Computed values

Crystal, Space group, Functional, Result
CoInSn3, C2/m, DFT (r2SCAN), 3d-projected electron count per Co site in the occupied bands 8.1; mean energy of the filled cobalt 3d states measured from the Fermi level -1.38 eV; 5s-projected electron count per In site in the occupied bands 1.2; mean energy of the filled indium 5s states measured from the Fermi level -5.06 eV; 5p-projected electron count per In site in the occupied bands 1.9; mean energy of the filled indium 5p states measured from the Fermi level -3.77 eV
SnTeZr, P4/nmm, DFT (r2SCAN), 5s-projected electron count per Te site in the occupied bands 1.7; mean energy of the filled tellurium 5s states measured from the Fermi level -12.15 eV; 5p-projected electron count per Te site in the occupied bands 4.4; mean energy of the filled tellurium 5p states measured from the Fermi level -3.84 eV
O6SSb2, P21212, r2SCAN+rVV10, 5s-projected electron count per Sb site in the occupied bands 1.6; mean energy of the filled antimony 5s states measured from the valence band edge -5.49 eV; 5p-projected electron count per Sb site in the occupied bands 1.5; mean energy of the filled antimony 5p states measured from the valence band edge -3.31 eV; 3p-projected electron count per S site in the occupied bands 1.2; mean energy of the filled sulfur 3p states measured from the valence band edge -6.88 eV
As2Au2NaRb3, Pm, r2SCAN+rVV10, 4p-projected electron count per Rb site in the occupied bands 6.0; mean energy of the filled rubidium 4p states measured from the valence band edge -11.98 eV; 5d-projected electron count per Au site in the occupied bands 9.7; mean energy of the filled gold 5d states measured from the valence band edge -3.80 eV; 4s-projected electron count per As site in the occupied bands 1.8; mean energy of the filled arsenic 4s states measured from the valence band edge -9.89 eV
tin antimonide, Cmcm, r2SCAN+rVV10, 5p-projected electron count per Sb site in the occupied bands 3.3; mean energy of the filled antimony 5p states measured from the Fermi level -2.96 eV
C10H2N4O8Pb3, C2/c, r2SCAN+rVV10, 6s-projected electron count per Pb site in the occupied bands 1.9; mean energy of the filled lead 6s states measured from the valence band edge -5.03 eV; 6p-projected electron count per Pb site in the occupied bands 1.0; mean energy of the filled lead 6p states measured from the valence band edge -2.97 eV; 2p-projected electron count per C site in the occupied bands 2.3; mean energy of the filled carbon 2p states measured from the valence band edge -5.47 eV
Br8CrFe2, Cm, r2SCAN+U+rVV10, 3d-projected electron count per Fe site in the occupied bands 6.1; mean energy of the filled iron 3d states measured from the valence band edge -4.88 eV; 3d-projected electron count per Cr site in the occupied bands 4.6; mean energy of the filled chromium 3d states measured from the valence band edge -2.82 eV; 4p-projected electron count per Br site in the occupied bands 5.4; mean energy of the filled bromine 4p states measured from the valence band edge -2.36 eV
C3H14F2N2O13S2U2, P21, r2SCAN+rVV10, 5f-projected electron count per U site in the occupied bands 2.6; mean energy of the filled uranium 5f states measured from the valence band edge -1.61 eV; 2p-projected electron count per C site in the occupied bands 3.0; mean energy of the filled carbon 2p states measured from the valence band edge -3.77 eV; 2p-projected electron count per O site in the occupied bands 4.7; mean energy of the filled oxygen 2p states measured from the valence band edge -2.45 eV
FFeNaO4S, C2/c, r2SCAN+U, 2p-projected electron count per F site in the occupied bands 5.7; mean energy of the filled fluorine 2p states measured from the valence band edge -5.34 eV
C15H9BrN6O8, P-1, r2SCAN+rVV10, 2p-projected electron count per N site in the occupied bands 2.2; mean energy of the filled nitrogen 2p states measured from the valence band edge -7.91 eV; 4p-projected electron count per Br site in the occupied bands 5.7; mean energy of the filled bromine 4p states measured from the valence band edge -0.10 eV
Ag2MnS6Ti2, P-31m, DFT (r2SCAN), 4d-projected electron count per Ag site in the occupied bands 9.8; mean energy of the filled silver 4d states measured from the valence band edge -3.85 eV; 3d-projected electron count per Mn site in the occupied bands 5.3; mean energy of the filled manganese 3d states measured from the valence band edge -3.00 eV; 3d-projected electron count per Ti site in the occupied bands 2.6; mean energy of the filled titanium 3d states measured from the valence band edge -3.52 eV
ErZn3, Pnma, DFT (r2SCAN), 5d-projected electron count per Er site in the occupied bands 2.9; mean energy of the filled erbium 5d states measured from the Fermi level -2.11 eV; 3d-projected electron count per Zn site in the occupied bands 9.9; mean energy of the filled zinc 3d states measured from the Fermi level -7.36 eV
IrSn4Zn, C2/m, DFT (r2SCAN), 5p-projected electron count per Sn site in the occupied bands 2.6; mean energy of the filled tin 5p states measured from the Fermi level -4.06 eV
TaSn2, I4/mcm, DFT (r2SCAN), 5d-projected electron count per Ta site in the occupied bands 4.1; mean energy of the filled tantalum 5d states measured from the Fermi level -2.12 eV; 5s-projected electron count per Sn site in the occupied bands 1.4; mean energy of the filled tin 5s states measured from the Fermi level -7.15 eV; 5p-projected electron count per Sn site in the occupied bands 2.6; mean energy of the filled tin 5p states measured from the Fermi level -2.95 eV
C3H8CoN2O6, P212121, r2SCAN+U+rVV10, 2p-projected electron count per N site in the occupied bands 3.8; mean energy of the filled nitrogen 2p states measured from the valence band edge -6.87 eV; 1s-projected electron count per H site in the occupied bands 0.6; mean energy of the filled hydrogen 1s states measured from the valence band edge -6.92 eV; 3d-projected electron count per Co site in the occupied bands 7.2; mean energy of the filled cobalt 3d states measured from the valence band edge -1.97 eV
BaPd2GaSn, P4/nmm, DFT (r2SCAN), 4p-projected electron count per Ga site in the occupied bands 2.1; mean energy of the filled gallium 4p states measured from the Fermi level -2.65 eV; 5s-projected electron count per Sn site in the occupied bands 1.5; mean energy of the filled tin 5s states measured from the Fermi level -7.44 eV; 5p-projected electron count per Sn site in the occupied bands 3.0; mean energy of the filled tin 5p states measured from the Fermi level -2.57 eV
GeO12P3Ta, R3c, DFT (r2SCAN), 3p-projected electron count per P site in the occupied bands 1.0; mean energy of the filled phosphorus 3p states measured from the valence band edge -5.42 eV; 2p-projected electron count per O site in the occupied bands 5.0; mean energy of the filled oxygen 2p states measured from the valence band edge -3.04 eV
Si4Ta3Ti2, P21/c, DFT (r2SCAN), 3d-projected electron count per Ti site in the occupied bands 3.0; mean energy of the filled titanium 3d states measured from the Fermi level -2.20 eV; 5d-projected electron count per Ta site in the occupied bands 4.3; mean energy of the filled tantalum 5d states measured from the Fermi level -3.16 eV; 3p-projected electron count per Si site in the occupied bands 2.9; mean energy of the filled silicon 3p states measured from the Fermi level -4.17 eV
Ba2BiO6Sc, Fm-3m, DFT (r2SCAN), 5p-projected electron count per Ba site in the occupied bands 5.9; mean energy of the filled barium 5p states measured from the valence band edge -10.44 eV; 6s-projected electron count per Bi site in the occupied bands 0.9; mean energy of the filled bismuth 6s states measured from the valence band edge -8.48 eV; 6p-projected electron count per Bi site in the occupied bands 1.1; mean energy of the filled bismuth 6p states measured from the valence band edge -3.85 eV
C12H9BrN4O, P-1, r2SCAN+rVV10, 2p-projected electron count per C site in the occupied bands 2.7; mean energy of the filled carbon 2p states measured from the valence band edge -5.31 eV; 1s-projected electron count per H site in the occupied bands 0.7; mean energy of the filled hydrogen 1s states measured from the valence band edge -6.39 eV; 2p-projected electron count per O site in the occupied bands 4.6; mean energy of the filled oxygen 2p states measured from the valence band edge -3.26 eV
AgBaF6Sc, P-31c, DFT (r2SCAN), 2p-projected electron count per F site in the occupied bands 5.7; mean energy of the filled fluorine 2p states measured from the valence band edge -3.61 eV
C7H6CuN4, Cmcm, r2SCAN+rVV10, 1s-projected electron count per H site in the occupied bands 0.7; mean energy of the filled hydrogen 1s states measured from the valence band edge -6.49 eV
CoNbTe2, Cmce, r2SCAN+rVV10, 3d-projected electron count per Co site in the occupied bands 7.9; mean energy of the filled cobalt 3d states measured from the Fermi level -2.21 eV; 4d-projected electron count per Nb site in the occupied bands 4.4; mean energy of the filled niobium 4d states measured from the Fermi level -2.79 eV; 5s-projected electron count per Te site in the occupied bands 1.8; mean energy of the filled tellurium 5s states measured from the Fermi level -11.86 eV
O6PtRb2Tl2, C2/m, DFT (r2SCAN), 4p-projected electron count per Rb site in the occupied bands 5.9; mean energy of the filled rubidium 4p states measured from the valence band edge -10.48 eV; 6s-projected electron count per Tl site in the occupied bands 0.9; mean energy of the filled thallium 6s states measured from the valence band edge -5.20 eV; 6p-projected electron count per Tl site in the occupied bands 0.7; mean energy of the filled thallium 6p states measured from the valence band edge -3.41 eV
GaPt2, Pmma, DFT (r2SCAN), 5d-projected electron count per Pt site in the occupied bands 9.0; mean energy of the filled platinum 5d states measured from the Fermi level -3.56 eV; 4s-projected electron count per Ga site in the occupied bands 1.2; mean energy of the filled gallium 4s states measured from the Fermi level -7.47 eV; 4p-projected electron count per Ga site in the occupied bands 2.1; mean energy of the filled gallium 4p states measured from the Fermi level -5.03 eV
Zr2CoRh, Pmc21, DFT (r2SCAN), 4d-projected electron count per Zr site in the occupied bands 3.0; mean energy of the filled zirconium 4d states measured from the Fermi level -2.38 eV; 3d-projected electron count per Co site in the occupied bands 7.9; mean energy of the filled cobalt 3d states measured from the Fermi level -1.79 eV; 4d-projected electron count per Rh site in the occupied bands 8.3; mean energy of the filled rhodium 4d states measured from the Fermi level -3.06 eV
ZnMnIrO6, P-31c, r2SCAN+U, 3d-projected electron count per Zn site in the occupied bands 9.9; mean energy of the filled zinc 3d states measured from the valence band edge -4.82 eV; 3d-projected electron count per Mn site in the occupied bands 4.8; mean energy of the filled manganese 3d states measured from the valence band edge -4.28 eV; 5d-projected electron count per Ir site in the occupied bands 6.1; mean energy of the filled iridium 5d states measured from the valence band edge -4.89 eV
Y10Ge3Bi3, P-62m, DFT (r2SCAN), 4d-projected electron count per Y site in the occupied bands 2.1; mean energy of the filled yttrium 4d states measured from the Fermi level -1.90 eV; 4s-projected electron count per Ge site in the occupied bands 1.4; mean energy of the filled germanium 4s states measured from the Fermi level -8.45 eV; 4p-projected electron count per Ge site in the occupied bands 3.2; mean energy of the filled germanium 4p states measured from the Fermi level -2.21 eV
CaIrO6Sr2, I4/m, DFT (r2SCAN), 5d-projected electron count per Ir site in the occupied bands 6.0; mean energy of the filled iridium 5d states measured from the valence band edge -5.21 eV; 2p-projected electron count per O site in the occupied bands 5.1; mean energy of the filled oxygen 2p states measured from the valence band edge -2.71 eV
RaTi(AsO4)2, C2/m, DFT (r2SCAN), 2p-projected electron count per O site in the occupied bands 5.0; mean energy of the filled oxygen 2p states measured from the valence band edge -2.10 eV
CoMnSi, P-62m, DFT (r2SCAN), 3d-projected electron count per Mn site in the occupied bands 5.7; mean energy of the filled manganese 3d states measured from the Fermi level -3.24 eV; 3d-projected electron count per Co site in the occupied bands 8.0; mean energy of the filled cobalt 3d states measured from the Fermi level -2.72 eV; 3p-projected electron count per Si site in the occupied bands 3.2; mean energy of the filled silicon 3p states measured from the Fermi level -4.67 eV
O3PuRb, Pm-3m, r2SCAN+U, 2p-projected electron count per O site in the occupied bands 4.7; mean energy of the filled oxygen 2p states measured from the valence band edge -2.04 eV